With DFT (PBE), we obtain for the neutral V_Al defect in 3C-AlN (supercell of 54 atoms) a mean outward displacement of first-shell atoms from the defect site of 0.220 Å and a largest host-atom relaxation distance of 0.220 Å.

Calculations on the neutral V_Zn defect (site 5 of 5) in MgZn5O6 (Cm) (supercell of 36 atoms) with DFT (PBE) yield a mean outward displacement of first-shell atoms from the defect site of 0.231 Å and a largest host-atom relaxation distance of 0.300 Å.

Calculations on a neutral Zn-on-Mg antisite (site 2 of 2) in MgZn2O3 (P3m1) (36-atom cell) with DFT (PBE) yield a mean outward displacement of first-shell atoms from the defect site of 0.023 Å and a largest host-atom relaxation distance of 0.050 Å.

With r2SCAN+rVV10, we obtain for the neutral V_Te defect (site 2 of 3) in Mo4S2Se3Te3 (P3m1) (supercell of 36 atoms) a mean outward displacement of first-shell atoms from the defect site of -0.067 Å and a largest host-atom relaxation distance of 0.076 Å.

Calculations on the neutral Ga_Sb defect (next to 4 B) in GaBSb2 (P3m1) (supercell of 32 atoms) with DFT (r2SCAN) yield a mean outward displacement of first-shell atoms from the defect site of -0.088 Å and a largest host-atom relaxation distance of 0.095 Å.

Calculations on the neutral V_Ni defect in B20 NiSi (supercell of 32 atoms) with DFT (PBEsol) yield a mean outward displacement of first-shell atoms from the defect site of -0.077 Å and a largest host-atom relaxation distance of 0.140 Å.

Calculations on the neutral V_Al defect (next to 8 Al and 4 Ta) in TaNbAl6 (P4/mmm) (supercell of 32 atoms) with DFT (PBE) yield a mean outward displacement of first-shell atoms from the defect site of -0.028 Å and a largest host-atom relaxation distance of 0.060 Å.

Calculations on the neutral V_Ge defect in W5Ge3 (P63/mcm) (supercell of 32 atoms) with DFT (PBEsol) yield a mean outward displacement of first-shell atoms from the defect site of -0.115 Å and a largest host-atom relaxation distance of 0.306 Å.